DFT results

PBEsol on rescaled r²SCAN geometries run on cubic Cu (space group Fm-3m), Mo_Cu–Cl_Cu defect pair, 108-site supercell, 3.96 Å apart, on lattice sites 3.57 Å apart, sharing no host neighbours (remark: the same calculation in r2SCAN missed its lab check on indium's pairs in Cu and Ag) finished: Eb (positive if bound) = -0.106 eV
r2SCAN meta-GGA run on cubic Al (space group Fm-3m), Ru_Al-H_i pair, 108-site supercell, pair distance 1.72 Å, no shared host neighbors, H coordinated to 3 Al (remark: not checked against measurements) finished: Eb (positive if bound) = -0.047 eV